DFT results

Task: estimate the PBEsol ΔSCF on r2SCAN+rVV10 geometries result for a Cl atom (in BCl2; bonded to B) of reacted BCl3 (split into BCl2 (on Al and N) and Cl (on Al)) on AlN(10-10) (clean surface) (adsorption density 1.08 nm⁻²) (remark: its lab check passed, but had no case like this; other products may be lower).
Answer: chlorine 2p3/2 ionisation energy referred to the adsorbate-free surface's vacuum level after calibration against a single measured line 206.17 eV

Task: estimate the r2SCAN-D4//ωB97X-D3(BJ) result for the gas-phase dissociative electron attachment e⁻ + Si(NH2)(OMe)2 → Si(NH2)(OMe) + OCH3⁻ (remark: not checked against measurements).
Answer: 0 K thermochemical threshold energy 1.45 eV

Task: estimate the transition-state theory on HSE06-D3(BJ)//r2SCAN+rVV10 result for the reaction Ru(tmm)(CO)3 → Ru(tmm)(CO)2* + CO (Ru(tmm)(CO)3 = tricarbonyl(trimethylenemethane)ruthenium) at a full inhibitor layer of acetic acid (bound by AcOH + OH* → C2H3O2* + H2O; 4.5 per nm²), less one molecule per cell, on hydroxylated m-ZrO2(-111) with 4.5 × 10¹⁴ bridging OH/cm² (A = 1.33 nm², P = 10 Pa) (remark: not checked against measurements; no saddle was found; the products lie above the transition state; with estimated vibrations).
Answer: log10 of net reaction events per site per second at 150 °C, disregarding competing reactions -12.2, log10 of net reaction events per site per second at 250 °C, disregarding competing reactions -9.9 and log10 of net reaction events per site per second at 350 °C, disregarding competing reactions -8.3

Task: estimate the HSE06 on r2SCAN geometries result for an In atom (bonded to 5 O; 2.89 Å from the defect) at interstitial H (charge +1; as a hydroxyl; nearest metals Zn at 2.4 Å, In at 2.7 Å, In at 2.9 Å, In at 2.9 Å and In at 2.9 Å) in In-Ga-Zn oxide (amorphous, 5:1:3 metal atomic ratio) (remark: such values missed their lab check, which had only other elements; a learned potential made the glass; includes a lasting rearrangement of the glass).
Answer: C_Q (e²qQ/h) of ¹¹⁵In -229 MHz

Q: What does ωB97M-V//ωB97X-D3(BJ) give for gaseous OsH2 (name: osmium dihydride)?
A: The cation relaxation energy (E_relaxed − E_neutral geometry) is -0.10 eV and the change in anion energy upon geometry optimization from the neutral structure is -0.60 eV.

Q: What does r2SCAN+rVV10 give for Ruddlesden-Popper-type Sr3Ti2O7 ((001) film clamped to the lattice of LaNiO3, space group Ccce) (remark: not checked against measurements)?
A: The fraction of O character at the top of the valence band is 0.97 and the CBM Ti fraction is 0.95.

Task: estimate the ωB97M-V/C-PCM//B3LYP-D4 result for the aqueous oxidation of the Ge-H bond of GeH2(SiH3)-H (a cluster model of SiGe) by HO2⁻ (3 further explicit waters, etchant at 1 mol/L, one-step oxidation) (remark: this method missed its lab check).
Answer: G_rel of the reactant complex (RC) at 25 °C, with the infinitely separated reactants set to zero 37.2 kJ mol⁻¹ and Gibbs free energy of the product complex relative to the separated reactants at 25 °C -332.7 kJ mol⁻¹

Q: What does r2SCAN + T-matrix and Boltzmann transport give for In on the Ga site in zinc blende gallium phosphide [F-43m, cubic] (charge q = 0, n_def = 1×10²⁰ cm⁻³) (remark: this method missed its lab check)?
A: The mean defect scattering rate of 0.5 THz phonons is 0.0052 ns⁻¹, the mean defect scattering rate of 1 THz phonons is 0.12 ns⁻¹, the mean defect scattering rate of 1.5 THz phonons is 1.2 ns⁻¹, the mean defect scattering rate of 2 THz phonons is 16 ns⁻¹ and the mean defect scattering rate of 3 THz phonons is 45 ns⁻¹.